compound	symmetry	theory	remark	result
Ir2CoAl3	P4/mmm	r²SCAN+SOC	-	density of states within about 0.2 eV of the Fermi level 0.176 states/eV per atom; largest spin moment on one atom 0.684 μB; largest orbital moment on one atom, in size 0.020 μB
CaBi2ZrO6	R3	DFT-LDA	-	shear modulus (Hill average) 36.13 GPa; Young's modulus (Hill average) 97.29 GPa; elastic constant C11 187.6 GPa; elastic constant C12 128.2 GPa; elastic constant C13 65.56 GPa
ordered Mg0.5Zn0.5SnSe2	P-42m	DFT-LDA	doubtful: it includes the strain energy of another functional's geometry	formation energy -0.4 eV per atom
Zr5Ru3	P4/mmm	r²SCAN+SOC	-	density of states within about 0.2 eV of the Fermi level 0.654 states/eV per atom